DFT results

compound & space group & system & functional & remark & result & experiment \\
\hline
α-SnO & - & ultrathin sheet, thickness 1 layer & PBEsol+D3(BJ) & doubtful: it includes the strain energy of another functional's geometry & enthalpy of formation -1.2 eV atom⁻¹ & - \\
M'-type YTaO₄ & - & neutral v_{O} center (4-fold site), 24 atoms per supercell & DFT-r2SCAN & - & maximum atomic displacement in the host lattice 0.099 Å & - \\
PbF₂(0 0 1) slab & No. 19 & d_slab = 4.0 Å & HSEsol & - & theoretical Eg 6.2 eV & bulk PbF2 (CaF2 type, Fm-3m): band gap = 5.0 eV (approximate) \\
ZrNiSi2 & Pmn21 & (100) surface, 5.8 Å film & DFT-PBE & - & vacuum work function 3.9 eV & - \\
rock-salt ScN(0 0 1) slab & - & d_slab = 4.5 Å & DFT-PBE & - & specific surface energy 1.2 J m⁻² & - \\
C15 ZrMo₂ & - & - & DFT-PBEsol & - & mean density of states in a window of roughly ±0.4 eV centred on EF 0.623 states/eV per atom & - \\
Li₂CSe₃ & No. 193 & - & AM05 & - & mean density of states in a window of roughly ±0.4 eV centred on EF 0.178 states/eV per atom & - \\
NaBiSSe(112̄0) slab & No. 160 & d_slab = 4.1 Å & r2SCAN+D4 & - & theoretical Eg 2.4 eV & - \\